According to r2SCAN+rVV10, the (110) surface plane of LiOH·H<sub>2</sub>O (No. 12) has an ionization potential (IP) of 5.73 eV.